Calculated properties

When an O atom (bonded to 3 In and 1 Zn; 2.97 Å from the defect) at interstitial H (charge -1; as a hydroxyl; nearest metals In at 2.4 Å, In at 2.7 Å, In at 2.7 Å, In at 2.8 Å and Zn at 2.8 Å) in amorphous In-Zn oxide (In:Zn = 2:1) is calculated with DFT (r2SCAN) (remark: such values missed their lab check; a learned potential made the glass; the structure isn't a minimum in HSE06; it may ionize in a larger cell; metals trap two of the electrons, and in HSE06 such forms are almost never as stable as charge +1), the quadrupole coupling C_Q of ¹⁷O is -1.83 MHz and the field-gradient asymmetry η is 0.66.

When a pair made of a S dopant on a N site and a N vacancy (SN–VN) in wurtzite GaN (P63mc) (charge +1, spin 1/2, about C1 symmetry, nucleus: Ga with 2 N at 1.95 Å, 1 S at 2.34 Å and 1 Ga at 2.62 Å, 3.16 Å from the atom with the most spin) is calculated with r2SCAN on HSE06 geometries (remark: the isotropic part lacks core polarization; in a test radical the isotropic part was over 25% off the all-electron value), the isotropic ⁶⁹Ga hyperfine coupling a is 941 MHz and the axial ⁶⁹Ga hyperfine coupling b (A∥ = a + 2b) is 40.5 MHz.

We ran rev-vdW-DF2 on SiH2CH3/CoSi2(111) (Si-terminated) with 3.4 EtCp/nm² preadsorbed (1.49 nm² surface supercell) (remark: the layer has a lower arrangement that the search missed) and found that its shortest bond from adsorbate Si to surface Co is 2.24 Å, its shortest bond from adsorbate Si to surface Si is 2.51 Å, its shortest bond from adsorbate H to surface Si is 1.70 Å, its C-H bond length within the adsorbate is 1.10 Å, its C-Si bond length within the adsorbate is 1.89 Å and its longest Si-H bond length within the adsorbate is 1.68 Å.

We ran ωB97M-V//ωB97X-D3(BJ) on the post-abstraction complex for Zn(C2H5)2 + O → Zn(C2H4)(C2H5) + OH (gas phase) (2S+1 = 3) (remark: not checked against measurements) and found that its enthalpy at 298 K relative to the separated reactants is -202.7 kJ/mol.

We ran PBEsol ΔSCF on r2SCAN+rVV10 geometries on a C atom (bonded to H and 2 C; one of 3 alike) of intact adsorbed pyridine on bare β-Ga2O3(010) (coverage 0.73 per nm²) (remark: its lab check passed, but had no case like this; the surface is metastable, as it has a lower form) and found that its core-level C 1s binding energy (from the vacuum level of the adsorbate-free surface, calibrated to one measured line) is 291.53 eV.

When gaseous Te(OH)2 (name: dihydroxotellurium) is calculated with G0W0@ωB97X-D3(BJ)//ωB97X-D3(BJ) (remark: not checked against measurements), the binding energy of occupied level 8 (counted from the highest, with levels of like energy grouped) is 20.5 eV and the binding energy of occupied level 9 (counted from the highest, with levels of like energy grouped) is 31.1 eV.

When one Ne atom in amorphous GeSe2 (at one cell's lowest site, centred 3.58 Å from the nearest atom of the undisturbed glass, closest contact Ne to Se 3.58 Å) is calculated with rev-vdW-DF2 on r2SCAN+rVV10 geometries (remark: not checked against measurements; a learned potential made the glass), the solution energy (from the free gas, negative if bound) is -0.09 eV.

We ran HSE06 on r2SCAN geometries on an O atom (bonded to 2 In and 2 Ga; to 1 In and 2 Ga without the defect; 3.10 Å from the defect) at interstitial H (charge -1; as a hydroxyl; nearest metals In at 2.1 Å, In at 2.4 Å, In at 2.4 Å, In at 2.7 Å and In at 2.8 Å) in amorphous In-Ga-O with In:Ga = 2:1 (remark: such values missed their lab check; a learned potential made the glass; the structure isn't a minimum in HSE06; it may ionize in a larger cell; metals trap two of the electrons, and in HSE06 such forms are almost never as stable as charge +1) and found that its quadrupole coupling C_Q of ¹⁷O is -4.71 MHz.

When ZrO2 (P21/c) (baddeleyite form, lattice parameters a < b < c, monoclinic angle β = 99°, under (011)[100] shear stress only) is calculated with DFT (r2SCAN), the stiffness of the softest long-wavelength acoustic wave (at 14% shear strain) is 19.2 GPa.

We ran LAK on r2SCAN geometries on an O atom (bonded to 2 Ga and 1 Zn; 2.64 Å from the defect) at an O vacancy (charge +2; the missing O was bonded to 3 Ga and 1 Zn; nearest metals Ga at 2.1 Å, Ga at 2.3 Å, Ga at 2.3 Å, Zn at 2.4 Å and Ga at 3.0 Å) in non-crystalline In–Ga–Zn oxide with [In]:[Ga]:[Zn] = 1:3:2 (remark: such values missed their lab check; a learned potential made the glass) and found that its quadrupole coupling C_Q of ¹⁷O is 4.85 MHz.

When a pair made of a Li dopant on an Al site and a Ti dopant on an Al site (LiAl–TiAl) in wurtzite AlN (P63mc) (charge 0, spin 1/2, about Cs symmetry, nucleus: N with 4 Al at 1.89 to 1.91 Å, 2.88 Å from the atom with the most spin, mean of 2 alike) is calculated with PBEsol on HSE06 geometries, the isotropic ¹⁴N hyperfine coupling a is 2.40 MHz, the axial ¹⁴N hyperfine coupling b (A∥ = a + 2b) is 2.59 MHz, the quadrupole coupling eQVzz/h of ¹⁴N is 0.23 MHz and the net spin on the atom (in its Voronoi cell) is 0.049 electrons.

When a C atom (in C3H8N; bonded to 3 H and N) of reacted Ti(NEtMe)4 (split into C9H24N3Ti (on Si and Ti) and C3H8N (on Ti)) on bare C54-TiSi2(001) (coverage 0.64 per nm²) is calculated with r2SCAN+rVV10 (remark: the thin slab distorts; the surface is metastable, as it has a lower form; other products may be lower), the shortest bond length C-H is 1.09 Å, the longest bond length C-H is 1.10 Å, the bond length C-N is 1.45 Å and the height above the adsorbate-free surface's top heavy atom is 2.6 Å.

When RuSi (Pm-3m) (stretched along [111] with all other stress components relaxed to a constant 4 GPa hydrostatic pressure, stress and strain in excess of their hydrostatic values) is calculated with DFT (r2SCAN), the strain enthalpy (at 1% tensile strain) is 0.8 meV/atom, the strain enthalpy (at 2.5% tensile strain) is 5.3 meV/atom, the strain enthalpy (at 5% tensile strain) is 20.8 meV/atom and the strain enthalpy (at 7.5% tensile strain) is 44.7 meV/atom.

When an O atom (of a hydroxyl; neighbours In at 2.09 Å (which has 6 O), In at 2.19 Å (5 O); H at 0.976 Å; 0.98 Å from the defect) at interstitial H (charge +1; as a hydroxyl; nearest metals Zn at 2.5 Å, In at 2.6 Å, In at 2.6 Å, In at 3.3 Å and Zn at 3.4 Å) in non-crystalline In–Ga–Zn oxide with [In]:[Ga]:[Zn] = 4:1:1 is calculated with LAK with a full core hole on r2SCAN geometries (remark: such values missed their lab check; a learned potential made the glass), the shift of the onset of the O K-edge absorption (relative to the same atom without the defect) is 1.97 eV and the shift of the centroid of the O K-edge absorption (relative to the same atom without the defect) is 0.86 eV.

We ran HSE06 on r2SCAN geometries on a Ga atom (bonded to 4 O at 1.85 to 1.89 Å) in amorphous In-Ga-O with In:Ga = 1:5 (defect-free quenched configuration #5) (remark: such values missed their lab check; a learned potential made the glass) and found that its quadrupole coupling C_Q of ⁷¹Ga is 13.7 MHz.

When gaseous NiH(dmap) (name: (1-dimethylamino-2-propoxo)hydridonickel) is calculated with binary-encounter-Bethe (BEB) theory on G0W0 levels//ωB97X-D3(BJ) (remark: not checked against measurements), the total electron-impact ionization cross section at 70 eV is 21.2 Å², the total electron-impact ionization cross section at 100 eV is 21.4 Å², the total electron-impact ionization cross section at 200 eV is 18.1 Å², the total electron-impact ionization cross section at 500 eV is 11.3 Å² and the total electron-impact ionization cross section at 1000 eV is 7.04 Å².

When the reaction Cu(hfac)2(g) + 4 Al(CH3)2Cl(g) → CuAl(s) + 2 Al(hfac)Cl2(g) + Al(CH3)3(g) + 5 CH3(g) (hfac: hexafluoroacetylacetonate) is calculated with ωB97M(2) with measured sublimation enthalpies and rev-vdW-DF2's formation energy of the solid (remark: the same calculation in ωB97M-V missed its lab check), the reaction enthalpy at 298 K is 4.11 eV.

When a surface O atom (bonded to 3 In, and to Zr of the adsorbate; 0.2 Å below the adsorbate-free surface's top heavy atom; one of 3 alike) beside reacted ZrCl4 (split into Cl3Zr (on In and O) and Cl (on In)) on bare bixbyite In2O3(111) (coverage 0.56 per nm²) is calculated with r2SCAN ΔSCF on r2SCAN+rVV10 geometries (remark: its lab check passed, but had no case like this; other products may be lower), the core-level O 1s binding energy (from the vacuum level of the adsorbate-free surface, calibrated to one measured line) is 535.33 eV, the core-level O 1s binding-energy shift (relative to the substrate's own line) is 0.39 eV, the initial-state part of the O 1s shift (relative to the substrate's own line) is 0.31 eV and the final-state (screening) part of the O 1s shift (relative to the substrate's own line) is 0.08 eV.

We ran r2SCAN+rVV10 on antipolar orthorhombic (Pbca) Hf0.5Zr0.5O2 with Ca on 6.25% of the cation sites and compensating vacancies on 3.12% of the O sites (clamped to the polar phase's (001) plane at +2% biaxial strain, in its own lowest orientation, one quasi-random Hf15Zr15Ca2O62 cell) (remark: not checked against measurements) and found that its shortest edge of the pseudocubic cell is 4.950 Å, its middle edge of the pseudocubic cell is 5.146 Å and its longest edge of the pseudocubic cell is 5.362 Å.

When an O vacancy with added SH near the interface of amorphous SiO2 on amorphous InGaZnO4 (1.3 Å into the amorphous InGaZnO4 from interface 1) is calculated with hybrid DFT (HSE06) (remark: one site in one model; the passivant doesn't stay bonded at the defect), the net spin moment (charge state +5) is 0.00 μB.

We ran rev-vdW-DF2//r2SCAN+rVV10 on the ligand transfer F* + SiCl3(CH3) → Cl* + SiFCl2(CH3), which hands Cl to a top Zn atom (originally bonded to 4 F and 1 O) on (10-10) surface of fluorinated wurtzite-type ZnO, 11.9 F atoms/nm² (surface unit cell of 1.34 nm²) (remark: r2SCAN+rVV10 missed its lab check on barriers; a more strongly bound state lies off this path; the surface is metastable, as it has a lower form) and found that its overall barrier (largest rise from any state to a later one, desorption included) is 0.60 eV.

When monoclinic (P21/c) ZrO2 with La on 6.25% of the cation sites and compensating vacancies on 1.56% of the O sites (clamped to the polar phase's (001) plane at +2% biaxial strain, in its own lowest orientation, one quasi-random Zr30La2O63 cell) is calculated with r2SCAN+rVV10 (remark: not checked against measurements), the energy relative to the polar Pca21 film is -34.1 meV per formula unit.

We ran hybrid DFT (HSE06) on Ca on Al's site next to N on O's site in α-Al2O3 (R-3c) (charge +1, spin 1/2, about C1 symmetry, nucleus: N with 1 O at 1.42 Å, 2 Al at 1.88 to 1.90 Å and 1 Ca at 2.40 Å, part of the defect and with the most spin) (remark: this charge is never the stable one) and found that its principal ¹⁴N hyperfine value (smallest in size) is -3.40 MHz, its principal ¹⁴N hyperfine value (middle in size) is -4.51 MHz, its principal ¹⁴N hyperfine value (largest in size) is 98.1 MHz and its core-polarization part of the isotropic ¹⁴N hyperfine coupling is -33.8 MHz.

When Gd-doped rutile TiO2 with 1 Gd replacing Ti and 1 interstitial H per 16 formula units (lowest-energy arrangement identified, zero stress, space group P1, ideal rutile cell setting with a ≤ b) is calculated with DFT-PBEsol (remark: the same calculation in r2SCAN+rVV10 missed its lab check; the rutile cell can't hold a distortion that may lower it; the cell is polar, so this may be a frozen ferroelectric's response; undoped rutile TiO2 comes out much too soft), the soft-mode frequency along a is 48 cm-1, the soft-mode frequency along b is 48 cm-1, the soft-mode frequency along c is 66 cm-1, the soft-mode share of the ionic permittivity along a is 0.13, the soft-mode share of the ionic permittivity along b is 0.18 and the soft-mode share of the ionic permittivity along c is 0.25.

When a bilayer of SnSSe (S-Sn-Se from the bottom) on GaSe in AbbA CbA stacking (sites lettered from the bottom, anions in capitals, strained to a common lattice) is calculated with DFT (LDA) (remark: not checked against measurements), the valence band maximum relative to the vacuum above is -5.700 eV and the conduction band minimum relative to the vacuum above is -5.283 eV.

When dissolved Ta in W (Pm-3n) is calculated with optB86b-vdW on r2SCAN geometries (remark: the same calculation in r2SCAN missed its lab check on differences between solutes), the equilibrium activation energy of diffusion by vacancies, from its most stable site is 6.50 eV.

We ran r2SCAN+rVV10//rev-vdW-DF2 on Rh(EtCp)(chd) adsorbed on Rh(211) precovered with 7.9 NH per nm² (1.78 nm² cell, chd: 1,3-cyclohexadiene) (remark: the same calculation in rev-vdW-DF2 missed its lab check on clean surfaces; an adsorbate's ring lies on the surface, and has nearly left its metal; the slab's lower magnetic state isn't used; it binds differently on the clean surface) and found that its change in adsorption energy from the clean surface (positive if weaker) is 2.85 eV.

We ran G0W0@ωB97X-D3(BJ)//ωB97X-D3(BJ) on gaseous ZrCl4(OH2) (name: aquatetrachlorozirconium) (remark: not checked against measurements) and found that its binding energy of occupied level 1 (counted from the highest, with levels of like energy grouped) is 11.5 eV, its binding energy of occupied level 2 (counted from the highest, with levels of like energy grouped) is 11.8 eV, its binding energy of occupied level 3 (counted from the highest, with levels of like energy grouped) is 12.0 eV, its binding energy of occupied level 4 (counted from the highest, with levels of like energy grouped) is 12.3 eV, its binding energy of occupied level 5 (counted from the highest, with levels of like energy grouped) is 12.7 eV and its binding energy of occupied level 6 (counted from the highest, with levels of like energy grouped) is 13.0 eV.

When B bound to the Al vacancy in NbAl3 (I4/mmm) (lowest-energy Al site) is calculated with PBEsol on rescaled r2SCAN geometries (remark: not checked against measurements), the log10 of the vacancies per host atom needed to trap half of the B (100 °C) is -29.9, the log10 of the vacancies per host atom needed to trap half of the B (400 °C) is -17.3 and the log10 of the vacancies per host atom needed to trap half of the B (800 °C) is -11.5.

When Hf on Y's site next to interstitial H in cubic Y2O3 (Ia-3) (charge -1, spin 1/2, on the Y site with 6 O at a mean 2.28 Å, about C1 symmetry, nucleus: H with 4 Y at 2.28 to 2.37 Å and 5 O at 2.54 to 2.61 Å, part of the defect, 4.23 Å from the atom with the most spin) is calculated with hybrid DFT (HSE06), the isotropic ¹H hyperfine coupling a is 0.12 MHz, the axial ¹H hyperfine coupling b (A∥ = a + 2b) is 0.40 MHz and the net spin on the atom (in its Voronoi cell) is 0.000 electrons.

We ran DD-PBE0 on HSE06 geometries on a pair made of substitutional As and substitutional Se (AsSi–SeSi) in Si-I (charge 0, spin 1/2, about C3v symmetry, nucleus: Si with 4 Si at 2.36 Å, 5.81 Å from the atom with the most spin, mean of 6 alike) (remark: probably depends on the cell's size) and found that its net spin on the atom (in its Voronoi cell) is 0.008 electrons.

We ran DD-RSH-CAM on a Re dopant on a Cd site (ReCd) in ordered Mg0.75Cd0.25Te (P-43m) (ordered alloy) and found that its zero phonon line (electron capture at charge +1) is 2.40 eV, its relaxation energy (electron capture at charge +1) is 0.46 eV, its mean phonon energy (electron capture at charge +1) is 21 meV, its lower bound on the Huang Rhys factor (electron capture at charge +1) is 22.2, its classical barrier to nonradiative capture (electron capture at charge +1) is 2.03 eV and its emission peak if radiative (electron capture at charge +1) is 1.94 eV.